Simulation summary

Q: What does DFT-r2SCAN give for Fe3CoPtNi5 (space group Pm) (remark: doubtful: it includes the strain energy of another functional's geometry)?
A: The enthalpy of mixing ΔH_mix from the P2/m end members Fe3Pt2Ni5 and Fe3Co2Ni5 is 6.536 meV/atom.